First-principles data

[GGA-PBEsol] Zr₅Ge₃ (space group P6₃/mcm): electronic DOS in a window of about ±0.4 eV centered on the Fermi energy = 0.521 states/eV per atom
[SCAN+rVV10] Pb₃SnS₄ (space group P2₁/m), (010) surface, 6.2 Å film: conduction band minimum below the vacuum level = 3.85 eV
[SOGGA] NdCuGa₃ (space group I4mm), (100) surface, 4.2 Å film (remark: doubtful): electronic DOS in a window of about ±0.2 eV centered on the Fermi energy = 1.813 states/eV per atom
[r²SCAN] Y₂Sc₃In₃N₈ (space group Cmm2), neutral N vacancy (V_N) (next to 3 In, 1 Sc and 2 Y), 32-atom cell, from the pure elements: defect formation energy = 2.45 eV
[r²SCAN+SOC] beta-Ti₃Au, As atom occupying an Au lattice site (As_Au), 1 in 8: ΔE_sub = -0.68 eV
[HISS] Nb2GaC MAX phase (space group P63/mmc): electronic DOS in a window of about ±0.4 eV centered on the Fermi energy = 0.301 states/eV per atom
[SevenNet-0 (machine-learned potential)] BaCa₃Mg₄Bi₈ (space group I4mm): transverse sound velocity v_t of the polycrystalline aggregate = 1.200 km s⁻¹, Debye temperature derived from elastic moduli = 126.1 K
[r²SCAN+rVV10] FeZn2 (space group Cmcm), (001) surface, 8.4 Å film: net magnetization = 0.90 μ_B/atom